At the BEEF-vdW level, neutral $\mathrm{Ir_{Sb}}$ in orthorhombic Y$_5$Ir$_2$Sb [Fmmm] (vs. pure elements, 32 atoms/cell) (remark: doubtful: it includes the strain energy of another functional's geometry) shows a formation energy of 0.64 eV.
According to r2SCAN+D3(BJ), neutral $\mathrm{V_{Sc}}$ (site 2 of 3) in orthorhombic Sc$_5$InN$_6$ [Pmmm] (vs. pure elements, 48 atoms/cell) has a formation energy of 10.37 eV.
At the r²SCAN level, a neutral O vacancy (5-fold site) in Mg6AlO8 [Fm-3m] (60-atom cell, from the pure elements) (remark: doubtful) shows a formation energy of 0.28 eV.
At the PBEsol level, Lu substituting for Sr in Sr-åkermanite (Sr2MgSi2O7) [P-421m] (1 in 8) (remark: doubtful) shows a substitution energy of 1.91 eV.